Calculated properties

ordered Mg0.5Zn0.5O [Amm2], substitutional Ga on the Zn site (site 3 of 3), substitution level 1/6 by DFT-PBEsol => length of lattice vector a 4.276 Å, unit cell dimension b 4.271 Å, unit-cell edge length c 12.82 Å, average distance from the impurity site to the 6 nearest atoms 2.073 Å, ΔV/V (per-atom volumes) 2.059 %
hcp cobalt, substitutional Ni, substitution level 1/36 by DFT-PBEsol => length of lattice vector a 2.459 Å, unit-cell edge length c 3.968 Å, average distance from the impurity site to the 12 nearest atoms 2.450 Å, ΔV/V (per-atom volumes) 0.036 %